First-principles data

Compound	Space group	Case	Theory	Remark	Result	lab value
tetragonal TiPd9Al2	P4/mmm	neutral Pd vacancy (VPd) (site 2 of 4), relative to the pure elements, supercell of 48 atoms	PET-OMAD-S (machine-learned potential)	-	energy of formation 1.55 eV	-
Hf2InTe4	P2/m	Ta substituting for Hf (site 1 of 2), 1 in 8	vdW-DF3-opt2	doubtful: it includes the strain energy of another functional's geometry	substitutional energy 1.82 eV	-
cubic TaCoNiAl	F-43m	-	PBEsol	-	incompressibility 218 GPa	-
orthorhombic Ir2Ni(100) surface	Immm	slab thickness = 12.1 Å	HSE06	-	work function Φ 4.90 eV	-
orthorhombic ordered Ag2Cd0.5Hg0.5Br4	Amm2	-	PBEsol	-	electron effective mass m* 0.26 m_0	-
tetragonal Sc2IrO6	P42/mnm	-	MACE-MPA-0 (machine-learned potential)	-	incompressibility 176 GPa	-
wurtz-kesterite Cu2ZnSiS4	-	Ge substitutional on Si (GeSi), 1 of 4 replaced	HSE06	-	computed largest energy gap near the Fermi level 2.607 eV; computed energy gap between occupied and unoccupied states 2.607 eV	undoped Cu2ZnSiS4 (orthorhombic, wurtzite-derived, Pmn21): band gap 3.04 eV
cubic HfCoNiGa(110) surface	F-43m	slab thickness = 8.5 Å	r²SCAN	-	magnetic moment per atom 0.32 μ_B/atom	-
monoclinic ZrSnSe4	C2/m	atomically thin sheet, 1L	TM	doubtful	work function Φ 5.96 eV	-
orthorhombic In4HgSe3	Pmn21	-	PBEsol	-	Debye temperature derived from elastic moduli 104.4 K	-
Ti5V3N2	I4/mmm	-	r²SCAN	-	cell volume per atom 13.5 A^3/atom	-
monoclinic ordered GaSe0.5S0.5	P2/m	atomically thin sheet, 2-layer stack	r2SCAN+D4	-	electron effective mass m* 0.22 m_0	-